Computed values

## InGdPtGe2 [I-4m2]
r2SCAN results
density of states within about 0.2 eV of the Fermi level: 0.500 states/eV per atom
spin polarisation near the Fermi level: -3.71 %
elastic constant C11: 152.7 GPa
elastic constant C12: 74.33 GPa
elastic constant C13: 79.76 GPa
elastic constant C33: 115.5 GPa